Calculated properties

With LAK, we obtain for TiVS4 in P-3m1 a density of states within about 0.2 eV of the Fermi level of 0.198 states/eV per atom, a spin polarisation near the Fermi level of 56.05 % and a largest spin moment on one atom of 1.145 μB.
Calculations on ordered PbZr$_{0.5}$Ti$_{0.5}$O$_3$ in P4/mmm with MACE-MPA-0 (machine-learned potential) (remark: without LO-TO splitting) yield a highest zone-center phonon frequency of 749 cm-1.
Calculations on titanium cobalt silicide (Ti$_3$CoSi$_8$) in Pm-3m with SevenNet-l3i5 (machine-learned potential) yield a volume of 16 Å³/atom.
With DFT-LDA, we obtain for Zn5Se2Te3 in I-4m2 a volume of 26 Å³/atom.
Calculations on the Ta-W-Mo compound TaW$_2$Mo in P2/m (+0.75% biaxial strain in the (001) plane) with DFT (PBE) yield a density of states within about 0.2 eV of the Fermi level of 0.385 states/eV per atom and a mean Fermi velocity of 7.492 10⁵ m/s.
With optB88-vdW, we obtain for CoNi6Cu in P4/mmm (-0.8% uniaxial strain along [001]) a density of states within about 0.2 eV of the Fermi level of 1.176 states/eV per atom, a spin polarisation near the Fermi level of -71.11 % and a largest spin moment on one atom of 1.664 μB.
With DFT (PBEsol), we obtain for lutetium copper silicide (LuCu$_2$Si$_2$) in I4/mmm (on the lattice of CaCu2Si2) a mean distance to the nearest neighbour of 2.500 Å and a mean distance from the Lu site to its 16 nearest neighbours of 3.118 Å.
Calculations on BaAl2SnO6 in R32 with DFT (PBE) (remark: doubtful) yield a hole mass (harmonic mean over directions) of 1.021 m_e.